First-principles data

| Crystal | Symmetry | System | experimental value | Method | Remark | Result |
|---|---|---|---|---|---|---|
| monoclinic tungsten(VI) oxide | P2$_1$/c | - | size of the birefringence 0.42 (single crystal, 298 K, maximum birefringence, modified Chaulnes method), refractive index 2.3 | r2SCAN+U, of the electrons alone, at long wavelengths | - | birefringence 0.271; refractive index 2.290 |
| cubic NiAlSi | F-43m | - | - | PBEsol | - | phonon-limited resistivity at 300 K along the best direction 6.51 μΩ cm; ratio of the highest to the lowest resistivity by direction 1.00; phonon-limited resistivity at 77 K by Ziman's formula 0.59 μΩ cm; rise of the phonon-limited resistivity with temperature at 300 K 0.409 % per K; Drude lifetime of the electrons at 300 K 14.1 fs; plasma energy in PBEsol 7.29 eV |
| monoclinic Cd$_4$SbP$_3$ | Pc | temperature: 600, bands: hse06, carriers: holes, doping: 19 | - | strained cells' stresses (r2SCAN+rVV10) | - | longitudinal modulus, as AMSET was given it 101 GPa |
| Ag6Ge4Si6P12S | I-43m | - | - | r²SCAN | - | shear modulus 25 GPa; Young's modulus 68 GPa |
| hexagonal Au$_7$InGa$_3$Rh$_3$O$_{14}$ | P6$_3$ | temperature: 300, grain: 50 | - | Boltzmann equation in PET-MAD, on a structure that the potential relaxed and DFT didn't | - | mean lattice thermal conductivity at 300 K by the Boltzmann equation in a learned potential 12.82 W/(m K); lattice thermal conductivity in its best direction at 300 K by the Boltzmann equation in a learned potential 17.73 W/(m K); lattice thermal conductivity in its worst direction at 300 K by the Boltzmann equation in a learned potential 10.37 W/(m K); ratio of the best direction's lattice thermal conductivity to the worst's at 300 K by the Boltzmann equation in a learned potential 1.71; mean lattice thermal conductivity with one isotope of each element at 300 K by the Boltzmann equation in a learned potential 13.37 W/(m K); mean width of the phonons, as a share of their frequency, at 300 K by the Boltzmann equation in a learned potential 1.11 % |
| trigonal Mg$_2$ReNi$_6$H$_9$ | P-31m | - | - | r²SCAN | - | shear modulus 47 GPa; Young's modulus 129 GPa |
| NdTa2O6 | Pmma | - | - | r2SCAN, from the optical spectrum | - | plasma energy of the free electrons 2.75 eV |
| orthorhombic BeSiP$_2$ | Pna2$_1$ | (010) facet | - | r²SCAN | - | surface energy 1.15 J/m² |
| orthorhombic ScIrSe$_3$ | Pna2$_1$ | (012) facet | - | r2SCAN+rVV10 | may be polar | surface energy 0.87 J/m² |
| trigonal Mg$_2$Sb$_3$(BF$_4$)$_4$F$_9$ | P3 | - | - | r2SCAN, static, by perturbation theory | - | powder-averaged static d 1.24 pm/V; largest static d for like polarisations 1.80 pm/V |
| SrNb2CN2 | P63/mmc | - | - | r²SCAN | - | density 6.93 g/cm³; energy above competing phases 75 meV/atom; cohesive energy 6.32 eV/atom; states at Fermi level 0.17 per eV per atom |
| triclinic BaBi$_2$O$_4$ | P-1 | - | - | r2SCAN+rVV10 | - | shear modulus 21 GPa; Young's modulus 53 GPa |
| triclinic AlCrV$_2$O$_8$ | P-1 | - | - | r2SCAN+U | - | density 3.90 g/cm³; energy above competing phases 23 meV/atom |
| Pb5Po2Te2 | P4/nmm | - | - | r2SCAN, from the optical spectrum | - | plasma energy of the free electrons 1.89 eV |
| cubic CdTe$_2$ | Pa-3 | - | - | r2SCAN+rVV10 | - | bulk modulus 47 GPa |
| orthorhombic YSc$_2$Au$_6$ | Immm | - | - | r2SCAN, with independent particles | - | film's extinction coefficient k at 248 nm 2.08; film's refractive index n at 248 nm 2.39 |
| rhombohedral YMgAgPo$_3$ | R3m | - | - | r²SCAN | - | energy of formation -0.79 eV per atom |
| Ta2MnB2 | P4/mbm | - | - | r²SCAN | - | volume 11.2 Å³ per atom |
| orthorhombic MgGaAlO$_4$ | Imma | temperature: 300 | - | Boltzmann equation in r2SCAN | - | mean lattice thermal conductivity at 300 K by the Boltzmann equation in r2SCAN 40.28 W/(m K); lattice thermal conductivity in r2SCAN at 300 K in the worst direction 38.3 W/(m K); ratio of the best direction's lattice thermal conductivity to the worst's at 300 K by the Boltzmann equation in r2SCAN 1.09; mean width of the phonons, as a share of their frequency, at 300 K by the Boltzmann equation in r2SCAN 0.70 %; share of the lattice thermal conductivity that is tunnelling between modes at 300 K by the Boltzmann equation in r2SCAN 1.59 % |
| monoclinic Ca$_2$SnGeTe$_4$ | Pm | - | - | r2SCAN+rVV10 | - | computed band gap 0.87 eV |
| orthorhombic VWO$_4$ | Cmmm | - | - | r2SCAN+U | - | shear modulus 92 GPa; Young's modulus 245 GPa |
| triclinic Co$_3$Pd$_2$O$_9$ | P-1 | - | - | r²SCAN | - | volume 9.4 Å³ per atom |
| tetragonal YRu$_2$Si$_2$ | I4/mmm | - | - | r2SCAN+rVV10, from the Fermi surface | - | mean plasma frequency 4.76 eV |
| orthorhombic In$_2$AlAsSe$_3$ | P222$_1$ | - | - | r2SCAN+rVV10 | - | static permittivity 11.4 |